First-principles data

Q: What does PET-OMat-S (machine-learned potential) give for MgV2Se4 in C2/m?
A: The formation energy is -0.84 eV/atom.

Task: estimate the LDA result for rhombohedral FrTlCl₃ in R-3, #148.
Answer: calculated largest energy gap near the Fermi level 1.040 eV and calculated gap between the highest occupied and lowest unoccupied levels 0.844 eV

Task: estimate the HSE06 result for trigonal Au₄AgCu₂Sn₅ in P3m1, #156.
Answer: N(E) within ~0.4 eV of EF 0.320 states/eV per atom

Task: estimate the r²SCAN result for the Sb_Te defect (10-fold site) in tetragonal Tl₄PbTe₃ in I4/mcm, #140 (dopant: Sb, 16.7%) (remark: doubtful: the moment doesn't fit the electron count, so bands are partly filled on this k-mesh).
Answer: net spin magnetisation per cell 0.844 μB and largest on-site spin moment 0.330 μB